Within HSE06, N on O's site next to Sr on Hf's site in monoclinic HfO2 [P21/c] (charge +2, spin 1/2, on the O site with 3 Hf at a mean 2.08 Å, about C1 symmetry) is found to have a net spin on all the Hf atoms of 0.02 electrons, a net spin on all the N atoms of 0.68 electrons, a net spin on all the O atoms of 0.30 electrons and a net spin on all the Sr atoms of 0.00 electrons.